r²SCAN predicts that an In atom (with a share of the trapped electrons; neighbours O at 2.18, 2.24, 2.29 and 2.33 Å; nearest metal In at 3.00 Å; 2.67 Å from the defect) at an O vacancy holding one H (charge -1; as H on metal; the missing O was bonded to 3 In and 1 Ga; nearest metals In at 2.1 Å, In at 2.2 Å, Ga at 2.5 Å, In at 2.7 Å and In at 3.6 Å) in non-crystalline In-Ga oxide of metal composition In:Ga = 3:1 (remark: such values missed their lab check, which had only other elements; a learned potential made the glass; it may ionize in a larger cell; metals trap two of the electrons, and in HSE06 such forms are almost never as stable as charge +1; the sign means little, as η is near 1) has a ¹¹⁵In C_Q of -147 MHz and a quadrupolar asymmetry parameter ηQ of 0.97. PBEsol on r2SCAN+rVV10 geometries gives an unsupported (001) nanosheet comprising 6 cationic layers of orthorhombic Pca21-ZrO2 (polar axis [001], (1×2) surface cell of 53 Å² with 2 × (OH⁻ adsorbed on the P+ surface, H⁺ on the P− surface) and 2 Lu_Zr + 1 V_O, dopants at the slab center) (remark: not checked against measurements; the doped film is only metastable; includes a rearrangement of a face; sensitive to the arrangement of H; its sign can depend on which middle layer the dopants took) an E_vac offset change vs. undoped film (P+ face minus P− face) of -1.30 eV. r2SCAN+rVV10 gives the band of the rock of CH3 bonded to Si (mixed with the antisymmetric Si-C stretch of CH3 bonded to Si; the lower in wavenumber of 2 such; 2 modes per cell) at the reacting site after the step Si-H* + SiMe3(NMe2) → Si-SiMe3* + HNMe2 on Si(111) with each topmost Si atom capped by a single H (in-plane cell area of 1.2 nm²) (remark: not checked against measurements; the product may have lower forms) an infrared intensity I⊥ (per cell, field perpendicular to the surface plane) of 0.0 km/mol. r2SCAN-D4/SMD//B3LYP-D4 predicts that the aqueous cleavage of the Ti-O bond of Ti(OH)3-OTi(OH)3 (a cluster model of TiO2) by HF (1 further explicit water, etchant at 1 mol/L, a path on which the metal first binds the new group) (remark: this method missed its lab check; includes the metal's uptake of water; the metal may hold too few waters; forms with a further bridge, which can be much lower, were left out) has a G(reactant complex) − G(separated reactants) at 25 °C of 5.1 kJ/mol, a ΔG(INT) relative to isolated reactants (bond unbroken, new metal-bound group other than H₂O, T = 25 °C) of -36.7 kJ/mol, a Gibbs energy at 25 °C of the second transition state, where the titanium–oxygen bond breaks, referenced to infinitely separated reactants of 26.1 kJ/mol and a ΔGPC relative to isolated reactants (T = 25 °C) of -3.7 kJ/mol. HISS gives near-interfacial H_i defect in an a-Y2O3/a-SiO2 stack (z = 3.7 Å into a-Y2O3 (z = 0 at interface 1), nearest bonded atoms 1 O at q = +1 and 3 Y at q = -1) (remark: one site in one model; includes a wider rearrangement of the stack; its depth differs with its charge; the same calculation in HSE06 missed its lab check) an E(+1/-1) − EV, with EV of amorphous Y2O3 of 3.52 eV. r²SCAN gives cleavage on the (111) plane of cubic BeTe in F-43m (interlayer spacing 2.45 Å at the cut, Be termination on one face and Te on the other) (remark: not checked against measurements; may depend on the slab's thickness) an ideal work of separation to form two surfaces relaxed with (1×1) periodicity of 2.38 J/m2, a sum of the unrelaxed surface energies of the two cleavage faces (γ1 + γ2) of 2.58 J/m2 and an unrelaxed work of separation per bond broken of 2.24 eV. r2SCAN+rVV10 gives an O atom (bonded to N, and to Ru of the surface) of intact adsorbed Co(CO)3(NO) on bare Ru(0001) surface (areal coverage of 0.99 per square nanometer) (remark: partly dissociated, with a bond stretched by over 18%) a bonded O–N distance of 1.32 Å, an O–Ru bond length to the surface of 2.10 Å and a height relative to the topmost heavy atom of the surface before adsorption of 2.0 Å. r2SCAN+rVV10 predicts that the ligand transfer F* + SiCl3(CH3) → Cl* + SiFCl2(CH3), which hands Cl to a top Si atom (originally bonded to 3 O and 1 F) on amorphous SiO2 with 4.1 F per nm² (1.45 nm² cell) (remark: this method missed its lab check on barriers; one patch of a glass that a learned potential made; the surface is metastable, as it has a lower form) has an Ea from the adsorbed state of 1.95 eV, an ETS relative to the separated reactants of 1.45 eV, a reverse barrier height referenced to the adsorbed products of 1.65 eV and a highest overall barrier between any state and a later state, with the desorption step counted of 1.95 eV. r2SCAN with HSE06 band edges predicts that iron at an interstitial site (Fe_i) in cubic Zn4SeS3 in P-43m (alloy with ordered site occupancies) (remark: a lower state may be missing; less sure for a partly filled d or f shell; a charge may not be stable; an unsure finite-size correction; the host's gap may be too narrow) has a transition level ε(+3/+2) measured from the VBM of 0.11 eV and a transition level ε(+3/+2) measured down from the CBM of 2.92 eV. r2SCAN+rVV10 gives WZ Al0.86B0.14N(0001) between (0001)-oriented titanium plates with no voltage across them (8 cation planes thick, ordered alloy with zigzag chains of the rarer cation, hcp Ti strained to fit the film, single domain, at the interface that the polarization points toward) (remark: not checked against measurements; an electrode reconstructed; an interface reacted; the film reconstructed here) a distance between the film's outermost cation plane and the first electrode plane of 2.17 Å, a rumpling of the electrode's first atomic plane of 0.29 Å, a Q_Bader/A of the electrode's nearer half of 12.24 e/nm², a mean Bader charge q_Bader of the film's outermost N of -2.29 e and a Δz_max of the film's N beyond its outermost cations of 3.28 Å. r²SCAN gives an In atom (bonded to 6 O; 2.76 Å from the defect) at an O vacancy holding two H (charge +2; as one H on metal and a hydroxyl; the missing O was bonded to 2 In and 1 Zn; nearest metals Zn at 1.8 Å, In at 2.2 Å, In at 2.5 Å, In at 3.4 Å and In at 3.4 Å) in non-crystalline In-Zn oxide of metal composition In:Zn = 5:1 (remark: such values missed their lab check, which had only other elements; a learned potential made the glass) a ¹¹⁵In C_Q of -120 MHz and a quadrupolar asymmetry parameter ηQ of 0.37. DD-PBE0 on HSE06 geometries gives a carbon–calcium defect pair (C_O–Ca_Hf) in monoclinic HfO2 in P21/c (charge -1, spin 1/2, on the O site with 3 Hf at a mean 2.08 Å, about C1 symmetry, nucleus: Hf with 6 O at 2.03 to 2.28 Å and 1 C at 2.22 Å, 2.22 Å from the atom with the most spin) a N↑ − N↓ in the atom's Voronoi cell of 0.015 electrons. HSE06 on r2SCAN+rVV10 geometries gives antipolar orthorhombic Pbca ZrO2 (in-plane lattice fixed to the polar phase's (101) plane at 0% biaxial strain, most stable orientation of this phase) (remark: not checked against measurements) a computed band gap of 5.45 eV. G0W0@ωB97X-D3(BJ)//ωB97X-D3(BJ) predicts that gaseous PCl2(NiPr2) (name: dichloro(diisopropylamino)phosphine) (remark: not checked against measurements) has an electron binding energy of occupied level 25, numbered downward from the highest with degenerate levels taken together of 25.8 eV and an electron binding energy of occupied level 26, numbered downward from the highest with degenerate levels taken together of 28.8 eV. PBEsol ΔSCF on HSE06 geometries predicts that an N atom (bonded to 3 Si at 1.74 to 1.87 Å; 2.6 Å from the defect's centre; 1.9 Å into the amorphous Si4O5N2 from the interface) at a Si dangling bond (backed by three Si, a centre of the Pb family) with added OH (charge 0; 0.7 Å into the Si from the interface) in a stack of Si4O5N2 on Si(001) (remark: atoms' shifts narrowly missed their lab check; one small model of the interface) has a N 1s core-level shift with respect to the mean binding energy in the interior of a-Si4O5N2 without the defect of 0.15 eV, an initial-state (IS) core-level shift ΔEIS of N 1s, with the mean binding energy inside the defect-free amorphous Si4O5N2 taken as zero of 0.84 eV and a screening contribution to the N 1s binding-energy shift with respect to the average inside the a-Si4O5N2 without the defect of -0.69 eV. ωB97X-D3(BJ) predicts that gaseous Co(CO)2(NO)(thf) (name: dicarbonyl(nitrosyl)(tetrahydrofuran)cobalt) has a Co–C distance (center to ligand) of 1.838 Å, a cobalt–nitrogen distance of 1.717 Å, a Co–O distance (center to ligand) of 2.134 Å, a ∠C–Co–C of 104 degrees, a smallest C–Co–N bond angle of 119 degrees and a largest angle subtended at Co by C and N of 120 degrees. LAK on r2SCAN geometries predicts that an O atom (bonded to 3 In; 3.28 Å from the defect) at an O vacancy holding one H (charge +1; as H on metal; the missing O was bonded to 4 In; nearest metals In at 2.0 Å, In at 2.5 Å, In at 2.6 Å, In at 3.4 Å and In at 4.2 Å) in amorphous 10:1:1 indium-gallium-zinc oxide (remark: such values missed their lab check; a learned potential made the glass) has a C_Q(¹⁷O) of 3.79 MHz. HSE06 predicts that manganese substituting for titanium (Mn_Ti) in rhombohedral TiBaO3 (remark: less sure for a partly filled d or f shell; the host's gap is unsure; this method missed its lab check) has a transition level ε(0/-1) measured from the VBM of 1.84 eV, a transition level ε(0/-1) measured down from the CBM of 2.32 eV, a transition level ε(-1/-2) measured from the VBM of 2.19 eV and a transition level ε(-1/-2) measured down from the CBM of 1.97 eV. rev-vdW-DF2//r2SCAN+rVV10 predicts that the etch step Br2(g) → Br (on 1 O) + Br (on 3 Y) (Br2 breaking its Br-Br bond) on pristine bixbyite Y2O3(111) (simulation cell of 1.94 nm²) (remark: not checked against measurements) has a reaction energy from separated reactants to product of -1.84 eV. HSE06 at r2SCAN's lattice gives N on O's site in hexagonal La2O3 in P-3m1 (charge +4, at a 4-fold site of O, C1 but nearly Cs symmetry, local vibrational mode: the highest of 3) (remark: its lab check passed, but had no case like this) a harmonic vibrational frequency of 1151 cm⁻¹. PBEsol on r2SCAN geometries gives dissolved W in Ru2Al3 in I4/mmm (rich limits set by the pure elements or spontaneous vacancies, ignoring other compounds) (remark: the same calculation in r2SCAN missed its lab check; this route is in doubt) an activation energy for Ru-vacancy-mediated diffusion at equilibrium under Ru-rich conditions, referenced to the most stable site of 8.03 eV and an activation energy for Ru-vacancy-mediated diffusion at equilibrium under Al-rich conditions, referenced to the most stable site of 3.81 eV. r2SCAN+rVV10 on rev-vdW-DF2 geometries gives an ordered monolayer of the carboxylic acid C13H26O2 (R-COOH → RCOO* + H*, R = dodecyl, H* on a surface anion) on bare AlN(10-10) surface (2-molecule cell, 4.32 molecules/nm²) (remark: not checked against measurements) a per-molecule reaction energy ΔEr (from the uncoated surface and gaseous reactant, ΔEr < 0 favorable) of -5.09 eV. r2SCAN+rVV10 on rev-vdW-DF2 geometries gives an ordered monolayer of the alcohol C10H5F17O (R-OH → RO* + ½ H2, R = 1H,1H,2H,2H-perfluorodecyl) on clean rhodium (111) surface (1-molecule cell, 2.68 molecules/nm²) (remark: not checked against measurements) a per-molecule reaction energy ΔEr (from the uncoated surface and gaseous reactant, ΔEr < 0 favorable) of -1.26 eV and a work function of the unfunctionalized surface of 5.24 eV. HSE06 predicts that yttrium substituting for hafnium (Y_Hf) in hafnon (HfSiO4) (charge 0, spin 1/2, about C1 symmetry, nucleus: Hf with 8 O at 2.04 to 2.29 Å, 2.11 Å from the atom with the most spin) (remark: the defect's images may have set the spin's place) has a N↑ − N↓ in the atom's Voronoi cell of -0.013 electrons, a Ns↑ − Ns↓ in the atom's PAW sphere of -0.001 electrons, an integrated p spin density inside the atomic PAW sphere of -0.001 electrons and a d contribution to the site's PAW-sphere spin magnetisation of -0.013 electrons. HSE06 gives interstitial O near the interface of Al2O3 on Ga-terminated GaAs(001) (0.5 Å into the GaAs from interface 2, the lower cation-terminated (001) face of GaAs against Al2O3, bonded to 1 As + 1 Ga at charge 0, bonded to 1 Al + 2 Ga at charge -2) (remark: one site in one model; shallow levels aren't counted; its depth differs with its charge) a q(EF = E_VBM), GaAs of 0.00 e and a charge state with the lowest formation energy for EF at the CBM of GaAs of -2 e. r2SCAN on HSE06 geometries gives a tungsten–vacancy defect pair (W_Hf–Va_Hf) in ZrHfO4 in Pc (polar orthorhombic phase, Hf and Zr in alternate (001) planes, charge -3, spin 1/2, about C1 symmetry, nucleus: O with 1 W at 2.07 Å, 2 Zr at 2.16 to 2.35 Å and 1 Hf at 2.29 Å, 2.07 Å from the atom with the most spin) an e²qQ/h for ¹⁷O of -1.95 MHz and a N↑ − N↓ in the atom's Voronoi cell of 0.040 electrons. RPBE//r2SCAN+rVV10 gives the removal of one surface atom as Mo(g) on initially bare Mo(211), after adsorbing 8.3 N per nm² (0.97 nm² cell) (remark: not checked against measurements; a rebuilt layer, which a real surface needn't reach; an upper bound; r2SCAN+rVV10's magnetism here may be an artefact) a ΔE_removal at the most favorable site found, with any ligands drawn from the surface of 6.11 eV. LAK on r2SCAN geometries gives a Ga atom (bonded to 4 O; 2.97 Å from the defect) at an O vacancy holding one H (charge -1; as H on metal; the missing O was bonded to 2 In and 1 Ga; nearest metals Ga at 1.6 Å, In at 1.9 Å, In at 2.4 Å, In at 3.1 Å and Ga at 3.1 Å) in non-crystalline In-Ga oxide of metal composition In:Ga = 2:1 (remark: such values missed their lab check; a learned potential made the glass; metals trap two of the electrons, and in HSE06 such forms are almost never as stable as charge +1; the sign means little, as η is near 1) a ⁷¹Ga quadrupolar coupling constant C_Q of 17.7 MHz. ωB97M-V//ωB97X-D3(BJ) gives the gas-phase protolysis WO(CH3O)3Cl + CH3OH → WO(CH3O)4 + HCl (remark: this method missed its lab check on activation energies; the saddle lies below the separated products) an activation enthalpy at 298 K relative to the separated reactants on the singlet surface of -4.2 kJ/mol. LAK on r2SCAN geometries gives an O atom (bonded to 1 Ga and 3 Zn; 3.32 Å from the defect) at interstitial H (charge -1; as a hydroxyl; nearest metals Zn at 2.3 Å, Zn at 2.4 Å, Zn at 2.6 Å, Ga at 2.6 Å and Zn at 2.6 Å) in non-crystalline Ga-Zn oxide of metal composition Ga:Zn = 1:5 (remark: such values missed their lab check; a learned potential made the glass; metals trap two of the electrons, and in HSE06 such forms are almost never as stable as charge +1; includes a lasting rearrangement of the glass) a C_Q(¹⁷O) of -1.16 MHz. r²SCAN gives Sc migration by the vacancy mechanism in RhSi in Pnma (on Rh's site, paired with a vacancy of Rh, axes b < a < c) a Bader atomic charge of scandium in the transition-state configuration of 1.54 e, a μ(Sc) at the transition state of 0 μB, a transition-state relaxation volume of 7.6 Å³, a minimum Sc-Si distance at the transition state of 2.58 Å and a minimum Sc-Rh distance at the transition state of 2.75 Å. rev-vdW-DF2//r2SCAN+rVV10 gives the etch step CH3F(g) → CH3 (on 1 Ni) + F (on 1 Ni) (CH3F breaking its C-F bond) on bare NiO(100) surface (surface area of 1.38 nm² per cell) (remark: not checked against measurements; no Hubbard U) an E_ads of the reactant prior to reaction (more negative = stronger binding) of -0.33 eV and a reaction energy from the separated reactants to the product of -0.24 eV.